Calculations on tetragonal LaGaN2 (space group I-42d) with r2SCANh yield a magnetic moment of 0.0 μB per atom.

With r²SCAN, we obtain for delta-uranium trioxide a theoretical density of 6.69 g/cc, a ΔE vs. competing phases of -71 meV per atom and a cohesive energy (E_coh) of 6.72 eV per atom. In the lab, it shows a density of 6.67 g/cm³ (δ, X-ray).